Task: estimate the RPBE on r²SCAN+rVV10 geometries result for the W/o-Hf0.5Zr0.5O2/W stack in short circuit ((001)-oriented Pca2_1 film, (110)-oriented metal) (8 cation planes, ordered alloy, bcc W in-plane strained to the film, abrupt interfaces and one domain, polarization from a cubic fluorite reference pointing toward the top interface, single H atom inserted between cation planes 5 and 6 from the bottom, one per 79 Å², neutral) (remark: not checked against measurements).
Answer: E_f of the added H vs. H2 at 0 K (uncorrected) 1.26 eV

Q: What does PBEsol with a finer k-mesh on r²SCAN+rVV10 geometries give for a shorted FeCAP made of (001)-oriented Pca21 Hf0.5Zr0.5O2 and (111)-oriented, titanium-terminated TiN electrodes (8 cation planes thick, ordered alloy, rock-salt TiN strained to fit the film, abrupt single-domain model, polarization counted from cubic fluorite, polarized from bottom to top, with one added H atom between cation planes 7 and 8 from the bottom, one per 79 Å², neutral cell) (remark: not checked against measurements; the film became distorted at an interface)?
A: The E_f of the added H vs. H2 at 0 K (uncorrected) is 0.03 eV.

Q: What does RPBE on r²SCAN+rVV10 geometries give for the Mo/o-Hf0.5Zr0.5O2/Mo stack in short circuit ((001)-oriented Pca2_1 film, (110)-oriented metal) (8 cation planes, ordered alloy, bcc Mo in-plane strained to the film, abrupt interfaces and one domain, polarization from a cubic fluorite reference pointing toward the top interface, single H atom inserted between cation planes 7 and 8 from the bottom, one per 79 Å², neutral) (remark: not checked against measurements)?
A: The E_f of the added H vs. H2 at 0 K (uncorrected) is 0.27 eV.